Calculated properties

DFT-r2SCAN predicts that Cd5Hg3SSeTe6 (P1) has a volumetric mass density of 6.380 g cm⁻³, a mean nearest-neighbour distance of 2.723 Å, a unit-cell edge length a of 6.405 Å, a length of lattice vector b of 9.102 Å, a c lattice constant of 9.109 Å and a Cd–neighbour distance averaged over the 4 closest atoms of 2.775 Å.

DFT-r2SCAN gives ZnCd4S4Se (Cm) a volumetric mass density of 4.833 g cm⁻³, a mean nearest-neighbour distance of 2.475 Å, a unit-cell edge length a of 21.49 Å, a length of lattice vector b of 4.103 Å, a c lattice constant of 5.845 Å and an angle between the a and c axes of the conventional cell of 105.6 °.

DFT-r2SCAN predicts that LiAgBi2O6 (R3) has a volumetric mass density of 7.628 g cm⁻³, a mean nearest-neighbour distance of 2.129 Å, a unit-cell edge length a of 5.594 Å, a c lattice constant of 15.15 Å, an Ag–neighbour distance averaged over the 6 closest atoms of 2.459 Å and a Li–neighbour distance averaged over the 6 closest atoms of 2.331 Å.

PBE+D3(BJ) gives Bi4InGaSb2Te12 (Pm) a volumetric mass density of 7.333 g cm⁻³, a mean nearest-neighbour distance of 3.006 Å, a unit-cell edge length a of 7.433 Å, a length of lattice vector b of 4.291 Å, a c lattice constant of 20.00 Å and an angle between the a and c axes of the conventional cell of 97.03 °.

DFT-PBEsol gives chalcopyrite ZnGeP2 (I-42d) a volumetric mass density of 4.195 g cm⁻³, a mean nearest-neighbour distance of 2.341 Å, a unit-cell edge length a of 5.432 Å, a c lattice constant of 10.73 Å and a Zn–neighbour distance averaged over the 4 closest atoms of 2.346 Å. When it is measured, the density is 4.04 g/cm³ (chalcopyrite, 298 K) and a = 5.465, c = 10.708 Å (chalcopyrite, single crystal).

DFT-PBEsol gives GeCO4 (P1) a volumetric mass density of 3.306 g cm⁻³, a mean nearest-neighbour distance of 1.481 Å, a unit-cell edge length a of 4.463 Å, a length of lattice vector b of 6.152 Å, a c lattice constant of 6.362 Å and a Ge–neighbour distance averaged over the 4 closest atoms of 1.773 Å.

DFT-PBEsol gives HfTi2Nb3C6 (C2/m) a volumetric mass density of 7.965 g cm⁻³, a mean nearest-neighbour distance of 2.178 Å, a unit-cell edge length a of 13.63 Å, a length of lattice vector b of 3.135 Å, a c lattice constant of 6.265 Å and an angle between the a and c axes of the conventional cell of 103.1 °.

DFT-PBE predicts that InGaAl5PAs6 (Cm) has a volumetric mass density of 3.967 g cm⁻³, a mean nearest-neighbour distance of 2.469 Å, a unit-cell edge length a of 13.51 Å, a length of lattice vector b of 4.075 Å, a c lattice constant of 12.23 Å and an angle between the a and c axes of the conventional cell of 95.79 °.

DFT-PBEsol gives AlZrNi2In (Cmmm) a volumetric mass density of 7.395 g cm⁻³, a mean nearest-neighbour distance of 2.574 Å, a unit-cell edge length a of 9.376 Å, a length of lattice vector b of 10.16 Å, a c lattice constant of 3.304 Å and an Al–neighbour distance averaged over the 6 closest atoms of 2.535 Å.

DFT-PBEsol gives SiGe3N4O2 (P1) a volumetric mass density of 4.155 g cm⁻³, a mean nearest-neighbour distance of 1.735 Å, a unit-cell edge length a of 5.058 Å, a length of lattice vector b of 5.430 Å, a c lattice constant of 5.434 Å and a Si–neighbour distance averaged over the 4 closest atoms of 1.708 Å.

DFT-PBEsol predicts that Ta2Nb2P3N (C2) has a volumetric mass density of 9.456 g cm⁻³, a mean nearest-neighbour distance of 2.409 Å, a unit-cell edge length a of 4.555 Å, a length of lattice vector b of 11.10 Å, a c lattice constant of 4.548 Å and an angle between the a and c axes of the conventional cell of 91.22 °.

DFT-r2SCAN predicts that ordered Sn0.25Si0.75C (Cm) has a volumetric mass density of 4.349 g cm⁻³, a mean nearest-neighbour distance of 1.849 Å, a unit-cell edge length a of 10.19 Å, a length of lattice vector b of 2.951 Å, a c lattice constant of 6.421 Å and an angle between the a and c axes of the conventional cell of 96.73 °.

DFT-r2SCAN predicts that Sc3In3Ga2BAl3N12 (P3) has a volumetric mass density of 4.955 g cm⁻³, a mean nearest-neighbour distance of 1.906 Å, a unit-cell edge length a of 5.676 Å, a c lattice constant of 10.55 Å, a Ga–neighbour distance averaged over the 4 closest atoms of 1.980 Å and an In–neighbour distance averaged over the 4 closest atoms of 2.142 Å.

DFT-PBE predicts that In3Al2GaN6 (C2/m) has a volumetric mass density of 6.988 g cm⁻³, a mean nearest-neighbour distance of 2.160 Å, a unit-cell edge length a of 5.419 Å, a length of lattice vector b of 9.381 Å, a c lattice constant of 5.471 Å and an angle between the a and c axes of the conventional cell of 109.3 °.

DFT-PBEsol gives Ga2Al4As2PSb3 (Pm) a volumetric mass density of 4.341 g cm⁻³, a mean nearest-neighbour distance of 2.493 Å, a unit-cell edge length a of 7.180 Å, a length of lattice vector b of 4.152 Å, a c lattice constant of 10.18 Å and an angle between the a and c axes of the conventional cell of 90.04 °.

DFT-PBEsol predicts that Li4Cd2SnPd (P4/mmm) has a volumetric mass density of 6.102 g cm⁻³, a mean nearest-neighbour distance of 2.734 Å, a Pd–neighbour distance averaged over the 8 closest atoms of 2.704 Å and a Sn–neighbour distance averaged over the 8 closest atoms of 2.827 Å.